{"compound": "amorphous oxide with a metal composition of In:Ga:Zn = 1:1:2", "system": "metal atom (of those within 4 Å) whose 1s level changes most at an O vacancy (charge +2)", "method": "LAK on r²SCAN geometries", "remark": "such values missed their lab check; a learned potential made the glass; some sites include a lasting rearrangement of the glass", "mean absolute ⁶⁷Zn NQCC (C_Q) across 9 sites where that atom is Zn [MHz]": 50.3, "9-site minimum of the magnitude of C_Q = eQV_zz/h for Zn-67 where the atom in question is Zn [MHz]": 39.2, "max abs(C_Q) of ⁶⁷Zn over 9 sites where the atom is Zn [MHz]": 58.9, "variability (1 SD) in the magnitude of the ⁶⁷Zn QCC (C_Q) across 9 Zn-occupied sites [MHz]": 6.0}
{"compound": "Si adatom on Ag(111)", "method": "transition-state theory on PBEsol with r²SCAN+rVV10's prefactor", "remark": "the same calculation in r2SCAN+rVV10 missed its lab check on barriers; only a scale, as the barrier is under 3 kT", "adatom hop rate per path along the easy diffusion direction at 100 °C [s⁻¹]": 2e+11, "adatom hop rate per path along the easy diffusion direction at 250 °C [s⁻¹]": 4.5e+11, "adatom hop rate per path along the easy diffusion direction at 400 °C [s⁻¹]": 7.1e+11}